Compound; Method; Signed vertical distance of Ir above the clean slab's top atoms [Å]; Deviation of the iridium atom from the regular lattice position [Å]; Nearest Ir–Ru separation [Å]; Partial charge on Ir from Bader analysis [e]; max. host atom displacement [Å]
Ir in place of one Ru atom 0.3 Å below the Ru(10-11) surface; rev-vdW-DF2; -0.28; 0.02; 2.63; -0.38; 0.02